Calculations on kusachiite (copper bismuth oxide) with r²SCAN+U, from the elastic constants yield a polycrystalline longitudinal sound velocity of 3.39 km/s, a S-wave velocity V_S of the polycrystalline aggregate of 1.80 km/s and a Debye temperature (T_D) derived from the elastic tensor of 235 K. With DFT-r2SCAN, we obtain for Ta3ScN4 in P-3m1, no. 164 a ΔH_f of -1.44 eV atom⁻¹. Calculations on Mg15Ni16PdO32 in I4/mmm with r²SCAN+U yield a largest site-resolved magnetic moment of 1.65 μ_B, a μ_0M_s of 0.00 T and an energy advantage of parallel spin alignment over the best alternative arrangement of -121 meV per magnetic atom. Calculations on CuZn10GaS12 in P31m with an optimally tuned hybrid with spin-orbit coupling yield a calculated energy band gap of 2.24 eV.